{"formula": "rhombohedral Cs-K-Cu-Bi compound Cs2K3CuBi2", "sg": "R3m", "xc": "BEEF-vdW", "energy of mixing ΔE_mix (reference states: Cs5CuBi2 and K5CuBi2, both in space group R-3m) [meV/atom]": -7.724}